LDA predicts that Sn$_{4}$Si$_{4}$C$_{5}$Ge$_{3}$ (P3m1) has a density of states N(E) averaged over approximately E$_{F}$ ± 0.4 eV of 0.155 states/eV per atom.